First-principles data

formula & system & method & remark & result \\
\hline
N$_2$(ads) → 2 N(ads) on Rh(111) with 7.0 preadsorbed Cl atoms per nm² & 1.01 nm² cell & rev-vdW-DF2 & not checked against measurements & reaction energy at infinite separation of the adsorbed species 1.09 eV \\
bare Cu(111) & reaction Mo(MeCp)(CO)2(NO) → O* + C8H7MoNO2* (Mo(MeCp)(CO)2(NO) = dicarbonyl(methylcyclopentadienyl)(nitrosyl)molybdenum), 0.88 nm² cell & rev-vdW-DF2//r2SCAN+rVV10 & not checked against measurements & ΔE$_{rxn}$ (separated reactants → adsorbed products, surface annealed) -1.56 eV \\
amorphous TiO2 & reaction Ti-O + HF → Ti-F + H-O of one molecule with one Ti-O bond, at one 1.92 Å bond picked as typical, with the attacked Ti bonded to 6 O, and the leaving O to 3 Ti at angles of 97° and 155° to the bond & r2SCAN+rVV10 & this method missed its lab check on reaction energies; a learned potential made the glass; the search is unsure in glasses with a metal; the molecule splits at another bond first; the attacked bond doesn't fully break & reaction energy ΔE referenced to the isolated molecule and the bare glass, negative if favorable -0.26 eV \\
MoO$_2$Cl$_2$* + H* → MoO$_2$Cl* + HCl* step on the (321) surface of Mo & - & r2SCAN+rVV10//rev-vdW-DF2 & this method puts whole depositions too far uphill & reaction energy at infinite separation of the adsorbed species 2.34 eV \\
BH$_2$Cl* dissociation to BHCl* + H* at the (111) surface of nickel & - & rev-vdW-DF2 & not checked against measurements & reaction energy at infinite separation of the adsorbed species -0.27 eV \\
the reaction Co(Cp)* + O* → Co* + cyclo[CH(O)CHCHCHCH]* on Co(0001) & - & rev-vdW-DF2 & this method puts whole depositions too far uphill & reaction energy at infinite separation of the adsorbed species 1.25 eV \\
reaction Ru(dmbd)* → Ru* + dmbd* on Ru(10-11) & dmbd: 2,3-dimethylbutadiene & r2SCAN+rVV10//rev-vdW-DF2 & this method puts whole depositions too far uphill & reaction energy at infinite separation of the adsorbed species -0.20 eV \\
the reaction SiCH3* + H* → CH4* + Si* on Si-terminated tetragonal WSi2(112) & - & rev-vdW-DF2 & not checked against measurements & reaction energy at infinite separation of the adsorbed species 0.44 eV \\
a-Si$_3$N$_4$ slab terminated by NH$_2$ (4.3 nm⁻²) and NH (4.3 nm⁻²) & reaction N-[C4H8O]* + Hf(OtBu)4 → N-Hf(OtBu)3* + [C4H8O]OtBu* (Hf(OtBu)4 = tetrakis(tert-butoxo)hafnium) at a full inhibitor layer of butanal (bound by butanal → C4H8O*; 0.9 per nm²), 1.16 nm² cell & r2SCAN+rVV10 & not checked against measurements; its edge-sharing tetrahedra may be unusually reactive; one patch of a glass that a learned potential made; the slab has a lower form & ΔE$_{rxn}$ (separated reactants → adsorbed products) 0.08 eV \\
elementary step Al(CH$_3$)$_2$Cl* + TiCl$_4$* → Al(CH$_3$)$_2$Cl$_2$* + TiCl$_3$* on the Al-terminated (110) surface of γ-TiAl & - & rev-vdW-DF2 & this method puts whole depositions too far uphill & reaction energy at infinite separation of the adsorbed species 0.50 eV \\
dissociation step *CH$_3$CCHCCH$_3$ → *CH$_3$CCH + *CH$_3$C on the (110) facet of NiAl terminated by both Al and Ni & - & optB88-vdW//rev-vdW-DF2 & not checked against measurements & reaction energy at infinite separation of the adsorbed species -0.21 eV \\
Br loss from SiBr$_3$Cl* to give SiBr$_2$Cl* and Br* on Si-terminated C49-TiSi$_2$(021) (a axis shortest, b axis longest) & - & RPBE//rev-vdW-DF2 & not checked against measurements & reaction energy at infinite separation of the adsorbed species -0.79 eV \\
formation of cyclo[CCH$_2$CHCHCHCH$_2$CH$_2$CH]* and H* from cyclo[CCH$_2$CH$_2$CHCHCH$_2$CH$_2$CH]* on the Si termination of IrSi(011) (lattice constants b < a < c) & - & optB88-vdW//rev-vdW-DF2 & not checked against measurements & reaction energy at infinite separation of the adsorbed species -0.07 eV \\
(110) surface of niobium carrying 0.8 F per nm² on the terrace & etch step *NbF4 + *F → NbF5(g) (the Nb is an adatom, and takes F from the terrace), 1.23 nm² cell & r2SCAN+rVV10 & not checked against measurements; other bonds change too & reaction energy with the separated products as the final state 4.11 eV; reaction energy to the adsorbed products, before desorption 0.28 eV; desorption energy of the gaseous reaction product 3.83 eV \\
W(110) clean surface & reaction WCl4* → WCl3* + Cl* (further dissociation; following WCl5 → WCl4* + Cl*; the grafted W is bonded to four W of the surface), 1.13 nm² cell & RPBE//r2SCAN+rVV10 & not checked against measurements & reaction energy to the product at the most stable site found 0.15 eV \\
Si(100)-(2×1), with one H on each dimer atom & reaction Si-H* + MoO2Cl2 → Si-MoO2Cl* + HCl (with one of its O inserted into a bond of the surface), 1.18 nm² cell & rev-vdW-DF2//r2SCAN+rVV10 & not checked against measurements; a structure isn't fully relaxed; other bonds change too & reaction energy including product desorption, relative to the separated reactants 0.90 eV; reaction energy for desorption of the gaseous product 0.45 eV \\